Computed values

1. InGaTe2 (P63mc): PBE+D3(BJ) (remark: without LO-TO splitting) highest phonon wavenumber at q = 0 (without LO–TO splitting) 247 1/cm
2. PtFe (Pm-3m, #221): DFT (PBEsol) (remark: not the ground state; without LO-TO splitting) highest phonon wavenumber at q = 0 (without LO–TO splitting) 172 1/cm
3. Ge7Si (Pmm2), +3% biaxial strain in the (100) plane: Tersoff (force field) (remark: without LO-TO splitting) highest phonon wavenumber at q = 0 (without LO–TO splitting) 402 1/cm
4. WC-type CrC: DFT (PBE) (remark: without LO-TO splitting) highest phonon wavenumber at q = 0 (without LO–TO splitting) 609 1/cm